PBEsol predicts that Sr$_2$ZrSnO$_6$ (Amm2, no. 38) (at 2 GPa) has a calculated energy band gap of 2.8 eV. HSE06@PBE predicts that HfSSe (P2/m, no. 10) (+0.5% uniaxial strain along [001]) has a calculated energy band gap of 1.2 eV. vdW-DF-cx gives MnZnO$_2$ (P$\bar{6}$m2, no. 187) (remark: not the ground state) a calculated energy band gap of 0.0 eV. PBE+U predicts that Ca$_2$LaFeO$_6$ (R$\bar{3}$, no. 148) (-3.6% biaxial strain in the (0001) plane, other dimensions held) has a calculated energy band gap of 1.0 eV. PBE gives Ba$_2$TiVS$_6$ (P$\bar{3}$m1, no. 164) (+2.25% biaxial strain in the (0001) plane, other dimensions held) a calculated energy band gap of 0.0 eV. PBEsol predicts that NaGaOS (P3m1) has a calculated energy band gap of 0.0 eV. HSE06@PBE gives Cd3ZnSe4 (Pmc21) a calculated energy band gap of 1.6 eV. HSE06@PBE predicts that TaSbO$_5$ (I4mm, no. 107) has a calculated energy band gap of 3.7 eV. PBE0 predicts that LiCuIBr (R3m, no. 160) has a calculated energy band gap of 3.6 eV. GW (G0W0 from LDA) gives CsRbClI (P4mm) (-3.6% biaxial strain in the (001) plane) a calculated energy band gap of 6.3 eV. HSE06@PBE predicts that soda niter (sodium nitrate) (+1.5% biaxial strain in the (0001) plane, other dimensions held) has a calculated energy band gap of 5.2 eV. HSE06 predicts that MgSnZnO$_3$ (P3m1, no. 156) has a calculated energy band gap of 1.8 eV.